r2SCAN run on ScNbB2 in Pmn21, neutral Nb vacancy, 32-atom cell, from the pure elements finished: defect formation enthalpy ΔHf = 4.42 eV